amorphous In-Zn mixed oxide with a molar In-to-Zn ratio of 1:2, In atom (bonded to 5 O; 3.60 Å from the defect) at interstitial H (charge -1; as H on metal; nearest metals Zn at 1.6 Å, In at 1.8 Å, Zn at 2.3 Å, Zn at 3.3 Å and In at 3.4 Å) by r2SCAN (remark: not checked against measurements; a learned potential made the glass; usually not the lowest form at this charge; without the cell's charged background, about 0.2 eV higher per unit of positive charge; with the core hole its sign may differ) → In 1s BE shift (initial state only) vs. mean In BE of the defect-free film 0.01 eV, initial-state ΔBE(In 1s) vs. the same atom without the defect 0.08 eV
amorphous In-Ga oxide (In:Ga = 1:2), O atom (bonded to 3 Ga; 3.00 Å from the defect) at an O vacancy holding one H (charge +1; as H on metal; the missing O was bonded to 1 In and 2 Ga; nearest metals Ga at 1.9 Å, In at 2.3 Å, Ga at 2.5 Å, Ga at 2.8 Å and Ga at 3.5 Å) by HSE06 on r2SCAN geometries (remark: such values missed their lab check; a learned potential made the glass) → ¹⁷O quadrupolar coupling constant C_Q 5.98 MHz
amorphous In-Ga-Zn oxide (In:Ga:Zn = 2:3:1), O atom (bonded to 2 In and 1 Ga; 2.82 Å from the defect) at interstitial H (charge +1; as a hydroxyl; nearest metals Ga at 2.3 Å, In at 2.6 Å, In at 2.7 Å, In at 2.9 Å and In at 2.9 Å) by r2SCAN (remark: not checked against measurements; a learned potential made the glass; without the cell's charged background, about 0.2 eV higher per unit of positive charge; with the core hole its sign may differ) → O 1s BE shift (initial state only) vs. mean O BE of the defect-free film 0.15 eV, initial-state ΔBE(O 1s) vs. the same atom without the defect 0.00 eV
reaction Ir(C2H4)2(Cp)* + O* → Ir(C2H4)2* + cyclo[CH(O)CHCHCHCH]* on Ir(100) by optB88-vdW//rev-vdW-DF2 (remark: this method puts whole depositions too far uphill; a bond is so stretched that an adsorbate may be little more than its pieces) → reaction energy with each species adsorbed separately -3.27 eV
fluorinated monoclinic HfO₂(001) with 7.6 × 10¹⁴ bridging F atoms/cm², O atom (bonded to O and 2 Hf of the surface) of adsorbed atomic O, coverage 0.95 per nm² by HSE06 ΔSCF on r2SCAN+rVV10 geometries (remark: not checked against measurements; one of several forms of this termination; the surface is metastable, as it has a lower form; less sure, as electrons probably drifted into a level that the hole pulls down) → O 1s BE shift from O with 2 bonded H neighbors in H₂O vapor -1.57 eV
Si₂Ti (Cmcm, No. 63), V_Si migration, self-diffusion, axes a < c < b by RPBE on r2SCAN geometries (remark: not checked against measurements; activation energies built on it missed their lab check) → activation energy for migration within the (010) plane 0.79 eV, upper bound on the 3D migration barrier 1.63 eV
amorphous In-Ga-Zn oxide (In:Ga:Zn = 5:1:3), Zn atom (bonded to 5 O; 3.71 Å from the defect) at interstitial H (charge +1; as a hydroxyl; nearest metals Zn at 2.4 Å, Zn at 2.5 Å, Zn at 2.5 Å, In at 2.6 Å and In at 2.7 Å) by r2SCAN (remark: such values missed their lab check; a learned potential made the glass; the structure isn't a minimum in HSE06; includes a lasting rearrangement of the glass) → ⁶⁷Zn quadrupolar coupling constant C_Q 17.3 MHz, EFG tensor asymmetry 0.88
gaseous MoOCl(NH2), name: amidochlorooxomolybdenum by G0W0@ωB97X-D3(BJ)//ωB97X-D3(BJ) (remark: not checked against measurements; a ground state's spin is unsure) → ionization energy of occupied level 13, counted from the highest, degenerate levels grouped 17.2 eV, ionization energy of occupied level 14, counted from the highest, degenerate levels grouped 24.2 eV, ionization energy of occupied level 15, counted from the highest, degenerate levels grouped 26.7 eV, ionization energy of occupied level 16, counted from the highest, degenerate levels grouped 28.3 eV
α-cristobalite SiO2(101) with 4.9 single silanols per nm², C atom (in C3H9O4Si; bonded to 2 H, O and C) of the adsorbed product of the step O-SiHMe(OEt)* + O3 → O-SiMe(OEt)(OOOH)* (earlier: SiHMe(OEt)2 binds at O-H and loses OEt as EtOH), coverage 0.61 per nm² by PBEsol ΔSCF on r2SCAN+rVV10 geometries (remark: not checked against measurements; the product may have lower forms) → core-level C 1s binding-energy shift (relative to C bonded to 2 H, O and C in gaseous SiHMe(OEt)2) 0.21 eV
β-Si3N4 (P63/m), Hf on Si's site next to a vacancy of N, charge -2, spin 1/2, on the N site with 3 Si at a mean 1.74 Å, about Cs symmetry, nucleus: N with 3 Si at 1.72 to 1.74 Å, 3.6 Å from the atom with the most spin, mean of 2 alike by HSE06 → PAW-sphere p spin population of the atom 0.013 electrons
rhombohedral AlLaO₃, Al-site Sc (Sc_Al) by r2SCAN → Bader charge of the Sc atom in charge state 0 2.04 e
bare MgO(100), C atom (in C4F5; bonded to C and F, and to O of the surface) of reacted hexafluorobutadiene (split into C4F5 (on Mg and O) and F (on Mg)), coverage 0.71 per nm² by r2SCAN ΔSCF on r2SCAN+rVV10 geometries (remark: not checked against measurements; other products may be lower) → C 1s binding energy shift relative to C bonded to 2 F and C in gas-phase C₄F₆ -2.95 eV, ΔBE_initial-state(C 1s) vs. C bonded to 2 F and C in C₄F₆(g) -2.19 eV, relaxation contribution to the C 1s chemical shift, referenced to carbon bonded to 2 F and one C in the free C₄F₆ molecule -0.76 eV
atomic H coadsorbed with 2.7 preadsorbed CH₂CHCH₂ per nm² on Mo(321), 1.11 nm² cell by rev-vdW-DF2 → net atoms-in-molecules (AIM) charge of the adsorbate -0.45 e, Δφ on adsorption 0.01 eV, maximum harmonic vibrational wavenumber of the adsorbate 1191 cm⁻¹
Cu (Fm3̄m, No. 225), (111) cleavage through a layer of substitutional Mn on Cu sites, 18.09 Mn per nm² or 1 per primitive cell of the plane, neutral cell, cut between atomic planes 2.06 Å apart by r2SCAN → cohesive stress at a rigid separation of 2.2 Å 4.27 GPa
the reaction SiF2N(CH3)2* → SiFN(CH3)2* + F* on Mo/Si-terminated tetragonal MoSi2(110) by optB88-vdW//rev-vdW-DF2 (remark: the same calculation in rev-vdW-DF2 missed its lab check) → barrier height from the adsorbed reactant to the transition state 1.10 eV
amorphous In-Ga-Zn oxide (In:Ga:Zn = 1:2:1), O atom (bonded to 1 In and 2 Ga; 3.30 Å from the defect) at an O vacancy holding one H (charge -1; as H on metal; the missing O was bonded to 1 In, 1 Ga and 1 Zn; nearest metals Ga at 1.8 Å, Zn at 2.1 Å, In at 2.6 Å, Zn at 3.0 Å and Ga at 3.2 Å) by LAK on r2SCAN geometries (remark: such values missed their lab check; a learned potential made the glass; it may ionize in a larger cell; metals trap two of the electrons, and in HSE06 such forms are almost never as stable as charge +1) → ¹⁷O quadrupolar coupling constant C_Q 5.18 MHz
rutile O₂Ti (P4₂/mnm, No. 136), Ti-site Mg adjacent to an O-site vacancy (Mg_Ti–V_O), charge -1, spin 1/2, about C1 symmetry, nucleus: O with 3 Ti at 1.88 to 2.04 Å, 2.04 Å from the atom with the most spin, mean of 2 alike by DD-PBE0 on HSE06 geometries → isotropic part of the ¹⁷O hyperfine tensor 4.72 MHz, axial component of the ¹⁷O hyperfine tensor, (A∥ − A_iso)/2 -2.18 MHz, Voronoi spin population of the atom 0.013 electrons
hydrogen-passivated Ge(100)-2×1 surface with one hydrogen atom on each dimer atom, etch step (*Ge)Ge(OH)3 + HF(g) → *GeH + GeF(OH)3(g) (HF breaking the last Ge-Ge back bond; once the site has reacted with 2 H2O), 1.28 nm² cell by r2SCAN+rVV10 → zero-point energy correction to the barrier relative to the adsorbed reactant -0.15 eV, ZPE correction to ETS (referenced to the separated reactants) -0.05 eV, zero-point contribution to the adsorption energy of the reactant 0.1 eV
GaP (F-43m), C on Ga's site at the coherent twin boundary on (111), a rotation twin, charge +1, relative to its site in the bulk on the polar fault's lower-energy side by HSE06 on r2SCAN geometries (VASP) (remark: not checked against measurements; uncertain by about 0.005 eV from the potential step across the fault) → E_site (hexagonal stacking, 1.2 Å from the fault midplane toward the anion face) 0.045 eV, site energy at 2.0 Å from the fault center toward the cation face (cubic stacking) -0.033 eV
N atom transfer from adsorbed CH₂N to the Al-terminated Ni₂Al₃(101̄1) surface, leaving CH₂* by rev-vdW-DF2 (remark: not checked against measurements) → reaction energy with each species adsorbed separately -1.19 eV
amorphous mixed oxide of indium, gallium and zinc in the atomic proportions 1:1:2, O atom (bonded to 1 In, 1 Ga and 2 Zn; 2.76 Å from the defect) at an O vacancy with one H 2.4 Å away (charge -1; as H on metal; the missing O was bonded to 1 In, 1 Ga and 2 Zn; the metals nearest to the vacant site are Zn at 1.5 Å, Zn at 1.6 Å, In at 2.0 Å, Ga at 3.0 Å and Ga at 3.6 Å) by r2SCAN (remark: such values missed their lab check; a learned potential made the glass; it may ionize in a larger cell; metals trap two of the electrons, and in HSE06 such forms are almost never as stable as charge +1; includes a lasting rearrangement of the glass) → ¹⁷O quadrupolar coupling constant C_Q 3.26 MHz, EFG tensor asymmetry 0.76
dissociation of SiH₂F₂* into SiH₂F* and F* on the Si-terminated HfSi(210) surface (lattice parameters b < c < a) by optB88-vdW//rev-vdW-DF2 (remark: not checked against measurements) → reaction energy with each species adsorbed separately -0.07 eV
bare TiC(100), ordered monolayer of the carboxylic acid C7H6O2 (R-COOH → RCOO* + ½ H2, R = phenyl), 4.29 molecules per nm², 2 per cell by rev-vdW-DF2 → average number of bonds to the surface 2 per molecule, average adsorbate–substrate bond length d(O–Ti) 2.05 Å
amorphous In-Ga oxide (In:Ga = 1:5), Ga atom (bonded to 5 O; 3.70 Å from the defect) at an O vacancy (charge 0; the missing O was bonded to 3 Ga; nearest metals Ga at 1.5 Å, Ga at 1.8 Å, Ga at 2.4 Å, Ga at 2.9 Å and In at 3.6 Å) by r2SCAN (remark: not checked against measurements; a learned potential made the glass; with the core hole its sign may differ) → Ga 1s BE shift (initial state only) vs. mean Ga BE of the defect-free film -0.15 eV, initial-state ΔBE(Ga 1s) vs. the same atom without the defect 0.04 eV